DFT results

[HSE06] alpha-GaN, Li–As complex (Li(Ga)–As(N)), charge -1, spin 1/2, about C3v symmetry, nucleus: Ga with 4 N at 1.96 to 1.97 Å, 3.49 Å from the atom with the most spin (remark: the isotropic part lacks core polarization): ⁶⁹Ga isotropic hyperfine coupling = -2.85 MHz, axial hyperfine coupling constant b of ⁶⁹Ga (with A∥ = a + 2b) = 0.30 MHz